First-principles data

With GW (G0W0@LDA), we obtain for wurtzite aluminium phosphide a calculated lowest direct bandgap of 3.145 eV. Experimentally, AlP (zincblende, F-43m) has a smallest direct gap of 3.62 eV (298 K).
Calculations on orthorhombic cesium tetrahydroaluminate with PET-MAD-S 1.6 (machine-learned potential) yield a G$_{VRH}$ of 4.48 GPa, a Young's modulus (Voigt–Reuss–Hill average) of 11.53 GPa, a relative energy vs. the I$\bar{4}$m2 polymorph of -36.49 meV/atom, a Poisson's ratio from the Hill-averaged bulk and shear moduli of 0.287, a v$_{L}$ (polycrystal) of 2.542 km s⁻¹ and a transverse acoustic velocity v$_{T}$ in polycrystalline form of 1.389 km s⁻¹.
Calculations on LiCuCl$_{2}$ (space group R$\bar{3}$m, rhombohedral) (at 6 GPa) with LDA yield a CBM effective mass of 0.38 m_e.
With GFN1-xTB (tight binding), we obtain for elemental silicon (space group Ia$\bar{3}$, cubic) a frequency of the lowest Γ-point optical mode (negative values denote imaginary frequencies) of 141.8 cm^-1.
With PBE+D3(BJ), we obtain for ordered In$_{0.75}$Al$_{0.25}$Sb (space group Amm2, orthorhombic) (remark: doubtful: it includes the strain energy of another functional's geometry) a formation energy from the elements of -0.04 eV per atom.
With PET-OMat-S (machine-learned potential), we obtain for Nb$_{2}$Mo$_{2}$S$_{7}$Se (space group P3m1, trigonal) (remark: doubtful: it includes the strain energy of another functional's geometry) a formation energy from the elements of -0.88 eV per atom.
Calculations on rhombohedral perovskite lanthanum aluminum oxide (at 9 GPa) with PBE (remark: doubtful: it includes the strain energy of another functional's geometry) yield a H − H(Pm$\bar{3}$m) of -1.53 meV/atom.
Calculations on caesium arsenide (space group P6$_{3}$/mmc, hexagonal) with PBEsol (remark: doubtful) yield an electronic density of states near the Fermi level (within about 0.2 eV) of 0.193 states/eV per atom.
Calculations on BiScSb$_{2}$Te$_{6}$ (space group R3m, rhombohedral) with LDA (remark: doubtful) yield a CBM effective mass of 0.56 m_e.
Calculations on HfWTe$_{4}$ (space group P2/m, monoclinic) with HSEsol yield a calculated energy gap of 0.00 eV.
With PBE, we obtain for Sn$_{2}$CdS$_{3}$ (space group P$\bar{3}$m1, trigonal) (remark: without LO-TO splitting) a highest-frequency Γ mode without LO–TO splitting of 230 cm^-1.
Calculations on a sheet of W3MoS8 (+2% uniaxial strain in its plane, at right angles to a shortest lattice vector, other dimensions held) with HSE06@PBE yield a calculated energy gap of 2.26 eV.
With mBJ, we obtain for Hf$_{2}$ZrGeO$_{8}$ (space group Cm, monoclinic) (remark: doubtful) a m$_{h}$* (harmonic average over directions) of 8.236 m_e.
With PBE, we obtain for Zn$_{3}$SeTe$_{2}$ (space group P3m1, trigonal) an average volume per atom of 27.5 A^3/atom.
Calculations on Co$_{2}$NiSi$_{6}$ (space group I4/mmm, tetragonal) (+1% equibiaxial strain in (001)) with GFN1-xTB (tight binding) yield an average volume per atom of 14.1 A^3/atom.
Calculations on PbSi$_{3}$C$_{4}$ (space group Amm2, orthorhombic) (Imm2 ordered phase) with r2SCAN (remark: doubtful: it includes the strain energy of another functional's geometry) yield a relative energy vs. Amm2 ordering of -0.003 meV/atom.
Calculations on tetragonal caesium superoxide (space group I4/mmm, tetragonal) (+2% (001) biaxial strain, out-of-plane dimension fixed) with PBEsol yield an electronic density of states near the Fermi level (within about 0.2 eV) of 2.209 states/eV per atom, a Fermi-surface average of v$_{F}$ of 0.991 10⁵ m/s, an elastic strain energy of 2.924 meV/atom and a mean in-plane stress (negative in compression) of 0.973 GPa.
With PBE+D3(BJ), we obtain for AuInH4 (space group Cmmm) (at 4.5 GPa) a lattice parameter a of 6.280 Å, a unit-cell parameter b of 6.325 Å, a c-axis length of 3.170 Å, a mass density of 8.329 g cm⁻³, a mean distance to the closest neighbouring atom of 1.851 Å and a mean In-site bond distance (CN = 6) of 2.091 Å.
With PBEsol, we obtain for a nanosheet of molybdenum(IV) telluride (uniaxial strain of +0.8% in the sheet plane, transverse to the shortest primitive vector) (remark: without LO-TO splitting) a highest-frequency Γ mode without LO–TO splitting of 295 cm^-1.
Calculations on Ba$_{6}$GaN$_{5}$ (space group P6$_{3}$/mcm, hexagonal) with MACE-MPA-0 (machine-learned potential) yield a bulk elastic modulus of 47 GPa.
Calculations on GaIn$_{2}$P$_{3}$ (space group Cmcm, orthorhombic) with PBEsol yield a calculated energy gap of 0.00 eV.
With MACE-MPA-0 (machine-learned potential), we obtain for SrAl$_{2}$SnO$_{6}$ (space group I$\bar{4}$2m, tetragonal) a formation energy from the elements of -2.55 eV per atom.
Calculations on ScGa$_{3}$Al$_{2}$N$_{6}$ (space group P3m1, trigonal) (at 4 GPa) with PBEsol yield a calculated energy gap of 2.69 eV.
Calculations on SrCaZr$_{2}$O$_{6}$ (space group P4/mmm, tetragonal) with r2SCAN yield a calculated energy gap of 3.92 eV.